We ran rev-vdW-DF2 on the reaction Si2H6* → 2 SiH3* on Si-terminated MnP-type RhSi(011) (axes b < a < c) precovered with 12.6 Si per nm² (1.58 nm² cell) (remark: the search may have missed a lower arrangement of the layer) and found that its length of the breaking Si-Si bond at the TS is 2.60 Å, its abs(ν_imag) at the TS, rigid slab is 297 1/cm, its net Bader charge on the adsorbate in the activated complex is 0.02 e and its ZPVE correction to the forward barrier height is -0.06 eV.

We ran rev-vdW-DF2 on the reaction Si3H8* → SiH3SiH2* + SiH3* on Ni/Si-terminated NiSi(111) precovered with 1.3 iPr-amd per nm² (1.54 nm² cell, iPr-amd: N,N'-diisopropylacetamidinate) (remark: the layer rearranges into a higher form than its reference, and a lower one may exist) and found that its length of the breaking Si-Si bond at the TS is 2.55 Å, its abs(ν_imag) at the TS, rigid slab is 123 1/cm, its net Bader charge on the adsorbate in the activated complex is -0.21 e and its ZPVE correction to the forward barrier height is -0.09 eV.

We ran rev-vdW-DF2 on the reaction Si2H6* → 2 SiH3* on Ru/Si-terminated CsCl-type RuSi(110) precovered with 7.2 Cl per nm² (0.97 nm² surface supercell) (remark: the surface itself rearranges; the layer rearranges into a higher form than its reference, and a lower one may exist) and found that its length of the breaking Si-Si bond at the TS is 3.88 Å, its abs(ν_imag) at the TS, rigid slab is 33 1/cm, its net Bader charge on the adsorbate in the activated complex is 0.81 e and its ZPVE correction to the forward barrier height is 0.01 eV.